crystal	space group	system	theory	remark	result
low quartz (silicon(IV) oxide)	-	Hf_Si-Va_O complex, charge +1, spin 1/2, about C1 symmetry, nucleus: Hf with 3 O at 1.88 Å, part of the defect, 3.02 Å from the atom with the most spin	DD-PBE0 on HSE06 geometries	this charge is never the stable one	integrated spin magnetization in the atom's Voronoi volume 0.288 electrons
alpha-aluminum(III) oxide	R-3c, rhombohedral	C_Al-C_O complex, charge +3, atom: C with 3 O at 1.38 to 1.52 Å and 1 C at 1.49 Å, part of the defect	PBEsol ΔSCF on r²SCAN geometries	such values missed their lab check; less sure, as charge may have moved towards the hole	ΔEB(C 1s) relative to C_Al (q = +1) -0.47 eV
4H-carborundum	P63mc, hexagonal	H_i-O_i complex, 4H polytype, charge -1, atom: O with 1 C at 1.41 Å and 1 Si at 1.63 Å, part of the defect	HSE06 ΔSCF on r²SCAN geometries	such values missed their lab check	ΔEB(O 1s) relative to O_C (q = +2) -3.19 eV
bare Mo(110)	-	reaction MoCl5 → MoCl4* + Cl* at a full inhibitor layer of bis(dimethylamino)dimethylsilane (bound by SiMe2(NMe2)2 → SiC6H17N2* + ½ H2; 2.0 per nm²), less one molecule per cell,, 1.54 nm² cell	rev-vdW-DF2//r²SCAN+rVV10	not checked against measurements; other bonds change too	ΔE, separated reactants → adsorbed products -6.67 eV
gaseous TaCl3Br	-	name: bromotrichlorotantalum	ωB97M-V//ωB97X-D3(BJ)	-	Ta 5d contribution to the hole orbital after ionisation without geometry relaxation 65 %; Cl 3p contribution to the hole orbital after ionisation without geometry relaxation 19 %; Br 4p contribution to the hole orbital after ionisation without geometry relaxation 8 %; residual weight of the vertically ionized orbital after projecting out the occupied free-atom shells 6 %; √⟨r²⟩ of the orbital emptied upon vertical ionization 1.7 angstrom
low-density a-InGaZnO4 (ρ = 5.24 g/cm³)	-	In atom (neighbours O at 2.09, 2.11, 2.12, 2.17 and 2.22 Å; nearest metal In at 3.11 Å; 2.29 Å from the defect) at an O vacancy (charge +1; the missing O was bonded to 2 In and 1 Ga; nearest metals Ga at 1.8 Å, In at 2.3 Å, In at 2.4 Å, Ga at 3.2 Å and In at 3.4 Å)	r²SCAN	a learned potential made the glass; this form is never the stable one in HSE06	local s spin magnetization inside the PAW sphere 0.003 electrons; spin-up minus spin-down p occupancy of the atom's PAW sphere 0.002 electrons; d-projected spin population within the atomic PAW sphere 0.003 electrons
cluster of 2 tantalum atoms on the ruthenium (0001) surface with a quarter monolayer of oxygen ordered (2×2) in hcp hollow sites	-	most stable isomer identified, with any surface reaction	RPBE	the same calculation in r2SCAN+rVV10 missed its lab check; it reacts with the surface, and a lower structure may well be missing	−E_form per atom of the adsorbed cluster, relative to isolated adatoms (positive = stable) 1.02 eV; energy per metal atom referenced to the bulk phase of the metal -1.64 eV; Eb = (E_slab + n E_atom − E_cluster/slab)/n 9.12 eV
gas-phase dissociative electron attachment e⁻ + iPr-amd → (CH3)2CHNC(CH3)N⁻ + iPr	-	parent molecule: the neutral radical of the N,N'-diisopropylacetamidinato ligand	r²SCAN-D4//ωB97X-D3(BJ)	not checked against measurements	thermodynamic threshold energy at 0 K 1.02 eV
Cu2O(100) model of the Cu native oxide, with 5.6 bridging OH sites per nm²	-	reaction OH* + BuSH → SBu* + H2O (BuSH = butanethiol), simulation cell cross-section 1.43 nm²	HSE06-D3(BJ)//r²SCAN+rVV10	not checked against measurements	ΔE_rxn (separated reactants → separated products) -1.45 eV
cyclo[C(CHCH)CHCHCHCH] surface species on iridium (111)	-	-	RPBE//rev-vdW-DF2	the same calculation in rev-vdW-DF2 missed its lab check	E_form using CH4 gas and H2 gas as references 8.32 eV
single aluminum adatom on suspended monolayer TiS2 (1T polytype) without defects	-	-	r²SCAN+rVV10	this method missed its lab check	binding energy at the most stable site, relative to the free atom (positive = bound) 3.54 eV; penetration transition-state energy vs. free atom -1.34 eV; adsorption energy at the most stable site relative to bulk Al, negative if more stable than the bulk 0.20 eV; energy of the penetration transition state referenced to bulk Al 2.39 eV
undercoordinated In with one dangling bond, two bonds to P and one to O near the interface of Al2O3-capped, In-terminated InP(001)	-	bottom cation-terminated (001) InP/Al2O3 interface #2, site 0.3 Å into InP	HSE	one site in one model; one charge is only metastable; the defect moves or rebonds away from this site; this method failed its lab check on Si and SiC; includes rebonding	defect level above the InP VBM for a change of charge from 0 to +1 with atoms frozen in the initial-state geometry 0.90 eV; configuration-coordinate difference ΔQ between the +1 and 0 charge states 9.2 amu^½ Å
the gas-phase dissociative electron attachment e⁻ + TaF3(NH2) → TaF3⁻ + NH2	-	-	CCSD(T)//ωB97X-D3(BJ)	not checked against measurements	thermodynamic threshold energy at 0 K 2.84 eV
gaseous C5Me5H	-	name: pentamethylcyclopentadiene	ωB97M-V without VV10//ωB97X-D3(BJ)	-	μ_tot 0.07 D; rotationally averaged electronic polarisability in the static limit 18.1 Å3
indium gallium oxide (amorphous, 1 In per 5 Ga)	-	O atom (of a hydroxyl; neighbours Ga at 1.98 Å (which has 5 O), Ga at 2.24 Å (5 O), In at 2.27 Å (6 O); H at 0.973 Å; 0.97 Å from the defect) at interstitial H (charge -1; as a hydroxyl; nearest metals Ga at 2.5 Å, In at 2.5 Å, Ga at 2.5 Å, Ga at 2.8 Å and In at 2.9 Å)	HSE06 on r²SCAN geometries	such values missed their lab check; a learned potential made the glass; metals trap two of the electrons, and in HSE06 such forms are almost never as stable as charge +1	¹⁷O quadrupolar coupling constant C_Q -6.44 MHz; asymmetry parameter η of the electric field gradient tensor 0.23
SiMe2(NMe2)2 adsorbed on bare β-Ga2O3(010)	-	coverage 0.73 per nm², intact	HSE06-D3//r²SCAN+rVV10	not checked against measurements; the surface is metastable, as it has a lower form; at best metastable, as a reacted form is lower in r2SCAN+rVV10	adsorption energy E_ads (negative = exothermic) -2.64 eV
gas-phase ion-pair formation e⁻ + PH(NMe2) → P(NMe2)⁺ + H⁻ + e⁻	-	-	r²SCAN-D4//ωB97X-D3(BJ)	not checked against measurements	thermodynamic threshold energy at 0 K 9.32 eV
NiSi(010) without adsorbates, in the Pnma convention that takes b as the shortest axis	-	MoCl5 adsorbed on a full inhibitor layer of aniline (bound by aniline → C6H6N* + H*; 2.7 per nm²), simulation cell cross-section 1.13 nm²	transition-state theory on optB88-vdW//r²SCAN+rVV10	not checked against measurements; the slab has a lower form; with estimated vibrations	activation energy for molecular desorption from the Arrhenius equation at 400 °C 2.16 eV; log10 k_des (k_des in s⁻¹) for desorption of the intact molecule at 250 °C -3.3; log10 k_des (k_des in s⁻¹) for desorption of the intact molecule at 400 °C 1.4; log10 k_des (k_des in s⁻¹) for desorption of the intact molecule at 550 °C 4.3
amorphous Al2O3 on amorphous InGaZnO4	-	Cu on Ga's site with added H (charge 0; spin moment 1 μB; 1.6 Å into the amorphous InGaZnO4 from the interface; nearest its centre are O at 1.0 Å, H at 1.3 Å and Cu at 1.3 Å) in a stack	PBEsol on HSE06 geometries	atoms' shifts narrowly missed their lab check; one small model of the interface	O 1s ΔBE due to the defect (initial state, single atom, r = 3.2 Å from the defect centre) 0.21 eV; O 1s ΔBE due to the defect (initial state, single atom, r = 3.3 Å from the defect centre) 0.09 eV; Al 2p ΔBE due to the defect (initial state, single atom, r = 3.5 Å from the defect centre) 0.22 eV; O 1s ΔBE due to the defect (initial state, single atom, r = 3.5 Å from the defect centre) 0.09 eV; Zn 2p ΔBE due to the defect (initial state, single atom, r = 3.7 Å from the defect centre) -0.14 eV
clean Si0.5Ge0.5(001)-(2×1) surface, pseudomorphically strained to Si (−2.0% strain)	-	reaction SiH2Cl2(g) → SiHCl2* + H* (dissociative adsorption; SiHCl2 goes to the Si atom and H to the Ge atom) at the two atoms of one dimer (bare Si and bare Ge), periodic surface cell, 2.36 nm²	transition-state theory on r²SCAN+rVV10	this method missed its lab check on barriers; one random arrangement of the alloy	common logarithm of the barrier-crossing frequency per free site, in s⁻¹, from the gas at 1 Torr and 400 °C 1.0; common logarithm of the barrier-crossing frequency per free site, in s⁻¹, from the gas at 1 Torr and 600 °C 1.1; common logarithm of the barrier-crossing frequency per free site, in s⁻¹, from the gas at 1 Torr and 800 °C 1.3; common logarithm of the barrier-crossing frequency per free site, in s⁻¹, from the gas at 1 Torr and 1000 °C 1.4; log10 k_ads→TS (k in s⁻¹) at 400 °C 8.8; log10 k_ads→TS (k in s⁻¹) at 600 °C 9.6
a-In2O3 containing one excess H2O as molecular water or two hydroxyls	-	at a site beside a void where it rests at charge 0 as two hydroxyls, with O bonded to In at 2.20 Å, In at 2.23 Å, and O bonded to In at 2.20 Å, In at 2.35 Å, In at 2.42 Å, Fermi level at the conduction band minimum, against water vapour	r²SCAN	a learned potential made the glass; not checked against measurements, and a related check on crystals missed; without dispersion; one site in one model	E_f (q = 0) -1.63 eV
Hf0.5Zr0.5O2 with the monoclinic P21/c structure and 6.25% cationic substitution by Si	-	film constrained in plane to the (111) net of the polar phase, biaxially strained by +2%, own lowest-energy orientation, alloy modeled by one Hf15Zr15Si2O64 SQS	r²SCAN+rVV10	-	effective coordination of O atoms 3.1; mean bond length around O 2.084 angstrom
single oxygen vacancy with 2 extra F near the amorphous SiO2/amorphous InGaZnO4 heterointerface (model 2)	-	1.2 Å from interface 1 on the amorphous InGaZnO4 side	HSE	one site in one model; the defect moves or rebonds away from this site; a nearby site is lower; a lower structure may be missing; not checked against measurements	defect passivation energy, F2 molecule reference, mid-gap Fermi level of amorphous InGaZnO4 (negative = energy released) -4.63 eV; passivation reaction energy using 2 HF as the source and giving off H2 (negative for exothermic), with EF at mid-gap of amorphous InGaZnO4 1.18 eV
amorphous indium gallium zinc oxide with an atomic ratio of In:Ga:Zn = 1:3:6	-	Ga atom (neighbours O at 1.82, 1.84, 1.85 and 1.89 Å; nearest metal Zn at 2.85 Å; 2.38 Å from the defect) at interstitial H (charge +1; as a hydroxyl; nearest metals Ga at 2.4 Å, Zn at 2.4 Å, Ga at 2.6 Å, In at 2.9 Å and Ga at 3.1 Å)	r²SCAN	such values missed their lab check; a learned potential made the glass	gallium-71 quadrupolar coupling C_Q 16.1 MHz; asymmetry parameter η of the electric field gradient tensor 0.63